{"compound": "4H-SiC", "system": "B–Cl complex (B_Si–Cl_C), 4H polytype, charge -1, spin 1/2, on the hexagonal site of C and the quasi-cubic site of Si, about C1 symmetry, nucleus: Si with 4 C at 1.88 to 1.89 Å, 2.68 Å from the atom with the most spin", "method": "PBEsol on HSE06 geometries", "remark": "rough, as it's sensitive to the k-mesh; the isotropic part lacks core polarization", "²⁹Si isotropic hf coupling (A_xx + A_yy + A_zz)/3 [MHz]": -38.4, "²⁹Si anisotropic HFCC A_aniso (A∥ = A_iso + 2A_aniso) [MHz]": -1.47}
{"compound": "Si", "system": "Ge–S complex (Ge_Si–S_Si), charge +1, spin 1/2, about C3v symmetry, nucleus: Si with 1 S at 2.34 Å and 3 Si at 2.34 to 2.37 Å, 4.19 Å from the atom with the most spin, mean of 3 alike", "method": "DD-PBE0 on HSE06 geometries", "remark": "the isotropic part lacks core polarization", "²⁹Si isotropic hf coupling (A_xx + A_yy + A_zz)/3 [MHz]": -3.43, "²⁹Si anisotropic HFCC A_aniso (A∥ = A_iso + 2A_aniso) [MHz]": -4.74}